First-principles data

PET-MAD, in a cluster expansion on structures that the potential relaxed and DFT didn't gives Pd5AgP (space group P4/mmm, No. 123) (pair: Ag Pd) an order–disorder transition temperature from an MLIP-based cluster expansion of 2110 K, a cluster-expansion antisite content at 1000 K based on a machine-learning force field of 12.8 % and an ordering energy from an MLIP-based cluster expansion of 92 meV/atom.
PET-MAD, in a cluster expansion on structures that the potential relaxed and DFT didn't predicts that Zr5InSb2 (space group I4/mcm, No. 140) (pair: In Sb) has an order–disorder transition temperature from an MLIP-based cluster expansion of 2176 K, a cluster-expansion antisite content at 1000 K based on a machine-learning force field of 7.2 % and an ordering energy from an MLIP-based cluster expansion of 46 meV/atom.
PET-MAD, in a cluster expansion on structures that the potential relaxed and DFT didn't gives NbBeB (space group I41md) (pair: B Be) an order–disorder transition temperature from an MLIP-based cluster expansion of 1454 K, a temperature at which the structure becomes fully disordered in a cluster expansion trained on machine-learning potential energies of 1484 K, a cluster-expansion antisite content at 1000 K based on a machine-learning force field of 2.0 % and an ordering energy from an MLIP-based cluster expansion of 64 meV/atom.
PET-MAD, in a cluster expansion on structures that the potential relaxed and DFT didn't predicts that HfTiSn (space group P63/mmc) (pair: Hf Ti) has an order–disorder transition temperature from an MLIP-based cluster expansion of 1440 K, a cluster-expansion antisite content at 1000 K based on a machine-learning force field of 12.1 % and an ordering energy from an MLIP-based cluster expansion of 58 meV/atom.